r²SCAN+U predicts that BaNiO2 (Cmcm) has a magnitude of e²qQ/h at the Ni site of 74.7 MHz, a highest pure quadrupole resonance frequency of nickel of 37.5 MHz, a principal EFG component V<sub>zz</sub> at the O site of -9.06 ×10²¹ V/m², an EFG asymmetry (O) of 0.12, a magnitude of e²qQ/h at the O site of 5.61 MHz and a highest pure quadrupole resonance frequency of oxygen of 1.68 MHz.

r2SCAN gives Sc4Bi2PSe (P2/m) an ε<sub>1</sub> at 633 nm of 8.8 and an imaginary relative permittivity (2nk) at 633 nm of 13.

r²SCAN+rVV10 predicts that C<sub>14</sub>H<sub>18</sub>CdO<sub>12</sub>S<sub>2</sub> (P-1, #2) has a 2p-projected electron count per O site in the occupied bands of 4.8, a barycentre of the filled part of the O 2p band referenced to the valence band edge E<sub>v</sub> of -4.04 eV, a 3p-projected electron count per S site in the occupied bands of 2.4 and a barycentre of the filled part of the S 3p band referenced to the valence band edge E<sub>v</sub> of -4.95 eV.

r²SCAN+U predicts that Mg<sub>30</sub>FeNbO<sub>32</sub> (P4/mmm, #123) has a net magnetization of 0.02 μB per atom.

r2SCAN predicts that Ba3BiO6 (R-3) has a magnetization of 0.063 T and a spin polarisation at the Fermi level of -100 %.

r2SCAN predicts that Nb<sub>3</sub>VW<sub>4</sub> (P4/mmm, #123) has an interband contribution to ε<sub>2</sub> at 3 eV of 19 and an interband contribution to ε<sub>2</sub> at 5 eV of 24.

r²SCAN+rVV10 predicts that K<sub>2</sub>CuAs (Cmcm, #63) has a formation energy from the elements of -0.45 eV atom⁻¹.

r2SCAN predicts that Mg2RhGe2 (C2/m) has a principal EFG component V<sub>zz</sub> at the Rh site of -5.39 ×10²¹ V/m² and an EFG asymmetry (Rh) of 0.05.

r²SCAN+rVV10 predicts that Rb3Dy2TmTe6 (C2/m) has a volume of 36.3 Å³ per atom.

r2SCAN predicts that Zr<sub>3</sub>Co<sub>8</sub>Al (P3m1, #156) has a Drude plasma frequency of 1.30 eV, an RMS Fermi velocity of 1.04 ×10⁵ m/s, a ρλ of 33.7 ×10⁻¹⁶ Ω m², a lowest Drude plasma frequency of 0.88 eV, a largest principal value of ω<sub>p</sub> of 1.46 eV and a ρλ product along the best axis of 27.4 ×10⁻¹⁶ Ω m².

r2SCAN predicts that MnAg<sub>3</sub>Au<sub>4</sub> (I4/mmm, #139) has an intensity reflection coefficient at 450 nm of 50 %, an intensity reflection coefficient at 550 nm of 67 %, an intensity reflection coefficient at 633 nm of 78 % and an intensity reflection coefficient at 650 nm of 79 %.

r²SCAN+rVV10 gives La<sub>2</sub>NiAs (Cmcm, #63) an unscreened free-electron (Drude) plasma energy of 2.62 eV, a minimum principal-axis bare plasma energy ħω_p,min of 1.00 eV, a lowest plasmon frequency of 10.98 eV, a solar energy absorption of an opaque layer of 55 %, a T<sub>vis</sub> of a 10 nm film of 36 % and a hyperbolic window width of 0.00 eV.

r2SCAN gives Ca<sub>4</sub>CrN<sub>4</sub> (Pnma, #62) a valence-band separation E<sub>v1</sub> − E<sub>v2</sub> of 0.00 eV.

r2SCAN predicts that LaIrAuGa2 (P4/nmm) has a Fermi-level DOS projected onto La 5d orbitals (per eV per La atom) of 0.86, a Fermi-level DOS projected onto La 4f orbitals (per eV per La atom) of 0.10, a Fermi-level DOS projected onto Ir 5d orbitals (per eV per Ir atom) of 0.61, a Fermi-level DOS projected onto Au 5d orbitals (per eV per Au atom) of 0.12, a Fermi-level DOS projected onto Ga 4s orbitals (per eV per Ga atom) of 0.053 and a Fermi-level DOS projected onto Ga 4p orbitals (per eV per Ga atom) of 0.59.

r2SCAN predicts that InGaSn (I4mm, #107) has a Fermi-level DOS projected onto In 5s orbitals (per eV per In atom) of 0.12, a Fermi-level DOS projected onto In 5p orbitals (per eV per In atom) of 0.25, a Fermi-level DOS projected onto Ga 4s orbitals (per eV per Ga atom) of 0.10, a Fermi-level DOS projected onto Ga 4p orbitals (per eV per Ga atom) of 0.27, a Fermi-level DOS projected onto Sn 5s orbitals (per eV per Sn atom) of 0.078 and a Fermi-level DOS projected onto Sn 5p orbitals (per eV per Sn atom) of 0.38.

r2SCAN gives Y<sub>2</sub>CuAs (Amm2, #38) a volume of 22.0 Å³ per atom.